With r2SCAN+rVV10, we obtain for CaRaF4 [Cmc21] an enthalpy of formation of -4.15 eV per atom.

With r2SCAN, we obtain for Zr2S3 [Fddd] an enthalpy of formation of -1.86 eV per atom.

With r2SCAN, we obtain for Sn2Co3Ti2 [P-4m2] an enthalpy of formation of -0.34 eV per atom.

Calculations on GaDy3Te2 [C2/m] with r2SCAN yield an enthalpy of formation of -1.32 eV per atom.

Calculations on Au2TeS2 [C2/m] with r2SCAN+rVV10 yield an enthalpy of formation of 0.15 eV per atom.

With r2SCAN, we obtain for SnZnAg2SeS3 [Cm] an enthalpy of formation of -0.46 eV per atom.

Calculations on Au2Ni4Si7 [C2/m] with r2SCAN yield an enthalpy of formation of -0.33 eV per atom.

With HSE06, we obtain for GaAgTeSe [Cc] an enthalpy of formation of -0.48 eV per atom.

Calculations on ZnTe (zinc telluride) [F-43m] with r2SCAN yield an enthalpy of formation of -0.57 eV per atom. In the lab, ZnTe (F-43m) shows a formation enthalpy of -30 kcal/mol, or -0.65 eV/atom (298 K).

With r2SCAN, we obtain for Bi2RuZr6 [P-62m] an enthalpy of formation of -0.45 eV per atom.

With r2SCAN, we obtain for LiNb2O5 [P1] an enthalpy of formation of -2.75 eV per atom.

With HSE06+D3, we obtain for GaCdPS [R3m] an enthalpy of formation of -0.59 eV per atom.

With r2SCAN+rVV10, we obtain for Bi4Te5Se [R-3m] an enthalpy of formation of -0.31 eV per atom.

Calculations on FeCaSi4O10 [P4/ncc] with r2SCAN+U yield an enthalpy of formation of -2.99 eV per atom.

With r2SCAN, we obtain for CaCdO2 [P4/mmm] an enthalpy of formation of -2.25 eV per atom.

Calculations on Sr(OH)Cl (strontium hydroxide chloride) [P63mc] with HSE06+D3 yield an enthalpy of formation of -2.35 eV per atom.